DFT results

Task: estimate the MS1 result for Si3GeN4O2 (#1).
Answer: E_mix (ref. Si2N2O and Ge2N2O, both Cmc21) 2.312 meV per atom